Calculations on the gas-phase reaction Al(N(CH3)2)(C2H5)2 → Al(N(CH3)2) + CH3CH2CH2CH3 with RPBE//PBE0-D3(BJ) (remark: not checked against measurements) yield a heat of reaction, ΔH, at 298 K of 72.4 kJ/mol.